Simulation summary

With r2SCAN, we obtain for an O atom (neighbours Ga at 1.83 Å (which has 4 O), Ga at 1.89 Å (3 O), Ga at 1.92 Å (5 O); 3.07 Å from the defect) at an O vacancy (charge +1; the missing O was bonded to 1 In and 3 Ga; nearest metals Ga at 1.8 Å, Ga at 1.8 Å, Ga at 2.3 Å, In at 2.8 Å and Ga at 3.1 Å) in amorphous indium gallium oxide with an atomic In:Ga ratio of 1:2 (remark: not checked against measurements; a learned potential made the glass; this form is never the stable one in HSE06) an isotropic ¹⁷O hyperfine constant a_iso of -45.5 MHz, a principal ¹⁷O HFCC (smallest in magnitude) of -36.3 MHz, an intermediate-magnitude principal value of the ¹⁷O hyperfine tensor of -36.7 MHz and a principal ¹⁷O hyperfine coupling constant of largest magnitude of -63.4 MHz. With r2SCAN, we obtain for an O atom (neighbours Ga at 1.80 Å (which has 4 O), Zn at 1.86 Å (4 O), In at 2.18 Å (6 O); 2.37 Å from the defect) at interstitial H (charge 0; as H on metal; nearest metals Zn at 1.9 Å, In at 2.7 Å, Ga at 2.9 Å, Ga at 3.2 Å and In at 3.2 Å) in amorphous-phase InGaZnO4 (remark: a learned potential made the glass; the structure isn't a minimum in HSE06; this form is never the stable one in HSE06) an isotropic ¹⁷O hyperfine constant a_iso of -40.0 MHz, a principal ¹⁷O HFCC (smallest in magnitude) of -15.7 MHz, an intermediate-magnitude principal value of the ¹⁷O hyperfine tensor of -16.1 MHz and a principal ¹⁷O hyperfine coupling constant of largest magnitude of -88.2 MHz. With r2SCAN, we obtain for an O atom (neighbours Ga at 1.87 Å (which has 4 O), Ga at 1.89 Å (4 O), Zn at 2.01 Å (3 O); 2.61 Å from the defect) at an O vacancy (charge +1; the missing O was bonded to 4 Zn; nearest metals Zn at 1.8 Å, Zn at 2.4 Å, Zn at 2.5 Å, Zn at 2.5 Å and Ga at 3.2 Å) in amorphous gallium zinc oxide with an atomic Ga:Zn ratio of 1:2 (remark: not checked against measurements; a learned potential made the glass; this form is never the stable one in HSE06) an isotropic ¹⁷O hyperfine constant a_iso of -79.2 MHz, a principal ¹⁷O HFCC (smallest in magnitude) of -71.9 MHz, an intermediate-magnitude principal value of the ¹⁷O hyperfine tensor of -72.0 MHz and a principal ¹⁷O hyperfine coupling constant of largest magnitude of -93.8 MHz. With HSE06 on r2SCAN geometries, we obtain for an O atom (neighbours Ga at 1.88 Å (which has 4 O), Ga at 1.98 Å (5 O), Ga at 2.10 Å (5 O), Ga at 2.23 Å (6 O); H at 2.25 Å; 2.25 Å from the defect) at interstitial H (charge 0; as H on metal; nearest metals Ga at 2.1 Å, Ga at 2.2 Å, Ga at 2.9 Å, Ga at 2.9 Å and In at 3.1 Å) in amorphous indium gallium oxide with an atomic In:Ga ratio of 1:5 (remark: a learned potential made the glass; the structure isn't a minimum in HSE06; this form is never the stable one in HSE06) an isotropic ¹⁷O hyperfine constant a_iso of -28.6 MHz, a principal ¹⁷O HFCC (smallest in magnitude) of -14.6 MHz, an intermediate-magnitude principal value of the ¹⁷O hyperfine tensor of -14.9 MHz and a principal ¹⁷O hyperfine coupling constant of largest magnitude of -56.1 MHz. With HSE06 on r2SCAN geometries, we obtain for an O atom (neighbours Ga at 1.82 Å (which has 4 O), Ga at 1.87 Å (4 O), Ga at 2.00 Å (4 O); 2.22 Å from the defect) at an O vacancy (charge +1; the missing O was bonded to 2 Ga and 1 Zn; nearest metals Ga at 1.8 Å, Ga at 2.1 Å, Zn at 2.4 Å, Ga at 2.8 Å and Ga at 3.2 Å) in amorphous gallium zinc oxide with an atomic Ga:Zn ratio of 5:1 (remark: not checked against measurements; a learned potential made the glass; this form is never the stable one in HSE06) an isotropic ¹⁷O hyperfine constant a_iso of -107 MHz, a principal ¹⁷O HFCC (smallest in magnitude) of -96.0 MHz, an intermediate-magnitude principal value of the ¹⁷O hyperfine tensor of -96.0 MHz and a principal ¹⁷O hyperfine coupling constant of largest magnitude of -130 MHz. Calculations on an O atom (neighbours Ga at 1.86 Å (which has 3 O), Ga at 1.88 Å (4 O), Zn at 1.95 Å (4 O); 3.01 Å from the defect) at an O vacancy (charge +1; the missing O was bonded to 1 Ga and 2 Zn; nearest metals Ga at 1.6 Å, Zn at 1.8 Å, Zn at 2.3 Å, Ga at 3.1 Å and Ga at 3.5 Å) in amorphous Ga-Zn oxide (Ga:Zn = 1:1) with r2SCAN (remark: not checked against measurements; a learned potential made the glass; this form is never the stable one in HSE06) yield an isotropic ¹⁷O hyperfine constant a_iso of -36.2 MHz, a principal ¹⁷O HFCC (smallest in magnitude) of -18.4 MHz, an intermediate-magnitude principal value of the ¹⁷O hyperfine tensor of -18.6 MHz and a principal ¹⁷O hyperfine coupling constant of largest magnitude of -71.7 MHz. With r2SCAN, we obtain for an O atom (neighbours Zn at 1.95 Å (which has 4 O), Zn at 1.99 Å (4 O), In at 2.18 Å (5 O), In at 2.40 Å (5 O); 2.5 Å from the defect) at interstitial H (charge 0; as H on metal; nearest metals Zn at 1.7 Å, Zn at 1.7 Å, Ga at 2.7 Å, Zn at 3.1 Å and In at 3.2 Å) in amorphous oxide with a metal composition of In:Ga:Zn = 1:1:2 (remark: a learned potential made the glass; the structure isn't a minimum in HSE06; this form is never the stable one in HSE06) an isotropic ¹⁷O hyperfine constant a_iso of -25.3 MHz, a principal ¹⁷O HFCC (smallest in magnitude) of -8.2 MHz, an intermediate-magnitude principal value of the ¹⁷O hyperfine tensor of -8.5 MHz and a principal ¹⁷O hyperfine coupling constant of largest magnitude of -59.3 MHz. With r2SCAN, we obtain for an O atom (neighbours Ga at 1.78 Å (which has 3 O), Ga at 1.85 Å (4 O), Zn at 2.10 Å (5 O); 3.04 Å from the defect) at an O vacancy (charge +1; the missing O was bonded to 1 Ga and 3 Zn; nearest metals Ga at 1.8 Å, Zn at 1.9 Å, Zn at 2.1 Å, Zn at 2.6 Å and Ga at 3.1 Å) in amorphous oxide with a metal composition of In:Ga:Zn = 1:3:6 (remark: not checked against measurements; a learned potential made the glass; this form is never the stable one in HSE06) an isotropic ¹⁷O hyperfine constant a_iso of -25.0 MHz, a principal ¹⁷O HFCC (smallest in magnitude) of -15.3 MHz, an intermediate-magnitude principal value of the ¹⁷O hyperfine tensor of -15.5 MHz and a principal ¹⁷O hyperfine coupling constant of largest magnitude of -44.3 MHz. With r2SCAN, we obtain for an O atom (neighbours Zn at 1.95 Å (which has 4 O), Zn at 1.95 Å (3 O), Zn at 2.07 Å (4 O), In at 2.09 Å (5 O); 2.42 Å from the defect) at interstitial H (charge 0; as H on metal; nearest metals Zn at 1.7 Å, Zn at 1.8 Å, In at 2.8 Å, Zn at 2.9 Å and Zn at 3.3 Å) in amorphous indium zinc oxide with an atomic In:Zn ratio of 1:2 (remark: a learned potential made the glass; the structure isn't a minimum in HSE06; this form is never the stable one in HSE06) an isotropic ¹⁷O hyperfine constant a_iso of -19.2 MHz, a principal ¹⁷O HFCC (smallest in magnitude) of -2.6 MHz, an intermediate-magnitude principal value of the ¹⁷O hyperfine tensor of -3.0 MHz and a principal ¹⁷O hyperfine coupling constant of largest magnitude of -51.8 MHz. With r2SCAN, we obtain for an O atom (neighbours Ga at 1.89 Å (which has 4 O), Ga at 1.95 Å (4 O), Ga at 1.99 Å (5 O); H at 1.54 Å; 1.54 Å from the defect) with the most spin in its sphere at interstitial H (charge 0; as H on metal; nearest metals Ga at 1.8 Å, Ga at 1.9 Å, Ga at 2.4 Å, Ga at 2.9 Å and Ga at 3.0 Å) in amorphous-phase Ga2O3 (remark: a learned potential made the glass; the structure isn't a minimum in HSE06; this form is never the stable one in HSE06) an isotropic ¹⁷O hyperfine constant a_iso of -168 MHz, a principal ¹⁷O HFCC (smallest in magnitude) of -126 MHz, an intermediate-magnitude principal value of the ¹⁷O hyperfine tensor of -127 MHz and a principal ¹⁷O hyperfine coupling constant of largest magnitude of -251 MHz. With LAK on r2SCAN geometries, we obtain for an O atom (neighbours Ga at 1.90 Å (which has 3 O), Ga at 1.91 Å (5 O), Zn at 2.09 Å (5 O), In at 2.28 Å (6 O); 2.95 Å from the defect) at an O vacancy (charge +1; the missing O was bonded to 2 Ga and 1 Zn; nearest metals Ga at 1.7 Å, Zn at 2.0 Å, Ga at 2.6 Å, Zn at 3.4 Å and Ga at 3.5 Å) in amorphous oxide with a metal composition of In:Ga:Zn = 1:2:1 (remark: not checked against measurements; a learned potential made the glass; this form is never the stable one in HSE06) an isotropic ¹⁷O hyperfine constant a_iso of -40.5 MHz, a principal ¹⁷O HFCC (smallest in magnitude) of -32.6 MHz, an intermediate-magnitude principal value of the ¹⁷O hyperfine tensor of -32.8 MHz and a principal ¹⁷O hyperfine coupling constant of largest magnitude of -56.1 MHz. With HSE06 on r2SCAN geometries, we obtain for an O atom (neighbours Zn at 1.87 Å (which has 3 O), In at 2.11 Å (6 O), In at 2.17 Å (6 O); 3.08 Å from the defect) at an O vacancy (charge +1; the missing O was bonded to 1 In, 1 Ga and 1 Zn; nearest metals Zn at 1.7 Å, Ga at 1.9 Å, In at 2.7 Å, Zn at 3.3 Å and Zn at 3.3 Å) in amorphous oxide with a metal composition of In:Ga:Zn = 5:1:6 (remark: not checked against measurements; a learned potential made the glass; it may ionize in a larger cell; this form is never the stable one in HSE06) an isotropic ¹⁷O hyperfine constant a_iso of -41.7 MHz, a principal ¹⁷O HFCC (smallest in magnitude) of -31.8 MHz, an intermediate-magnitude principal value of the ¹⁷O hyperfine tensor of -32.1 MHz and a principal ¹⁷O hyperfine coupling constant of largest magnitude of -61.1 MHz.